Computed values

rev-vdW-DF2 run on elementary step cyclo-CH(O)CHCHCHCH* → (Cp)* + O* over Pt(111) finished: r(O···C) of the scissile bond in the transition structure = 1.92 Å, ν‡ (magnitude of the imaginary frequency, fixed slab) = 429 1/cm, net adsorbate charge at the transition state from Bader analysis = -0.43 e, zero-point energy correction to the forward activation energy = -0.06 eV
r2SCAN+rVV10 run on 6-cation-layer rutile (P42/mnm) TiO2(110) slab in vacuum, (2×1) slab cell, clean, 2 Y-for-Ti substitution and 1 V_O per 38 Å² surface unit cell, dopants at the slab centre (remark: not checked against measurements; the k-mesh can miss a band edge) finished: ionisation energy on the higher-vacuum-level side = 7.81 eV, IP (surface with the lower vacuum level) = 7.15 eV, electron affinity (E_vac − E_C), higher-E_vac face = 5.83 eV, electron affinity E_ea of the termination with the lower vacuum energy = 5.17 eV, calculated E_g (counting any surface states) = 1.98 eV
HSE06 hybrid DFT run on (V_N + H) near the interface of polar-oriented GaN with overlying Si3N4, amorphous Si3N4 on GaN(0001) (Ga face), interface no. 1, 5.1 Å from the interface into the Si3N4 (remark: one site in one model; includes a wider rearrangement of the stack; the passivant doesn't stay bonded at the defect; its rebonding leaves an atom further out short of a bond; its depth differs with its charge; not checked against measurements) finished: H passivation (binding) energy vs. interstitial H at 1.8 Å depth in amorphous Si3N4, E_F − E_V = E_g/2 in GaN, positive if bound = -0.36 eV, binding energy of H relative to an interstitial H 1.8 Å into the amorphous Si3N4, E_F at the conduction-band minimum of GaN (positive = bound) = 0.18 eV
r2SCAN-D4 on a saddle from the learned potential OrbMol-v2 run on gas-phase Cl2 activation by RhCl(CO) through oxidative addition to yield RhCl3(CO) (remark: not checked against measurements; DFT didn't confirm this saddle) finished: triplet-path TS energy relative to the isolated reactants (electronic, no ZPE) = -8.5 kJ mol⁻¹